DFT results

| Compound | Functional | Mo-H distance in the transition state (breaking bond) [Å] | Magnitude of the transition state's imaginary frequency (rigid slab) [cm-1] | Net Bader charge on the adsorbate in the transition state [e] | Zero-point correction to the forward barrier [eV] |
|---|---|---|---|---|---|
| bond scission of adsorbed MoHO₂I that gives MoO₂I* and H* on molybdenum (110) | rev-vdW-DF2 | 2.77 | 264 | -2.23 | -0.04 |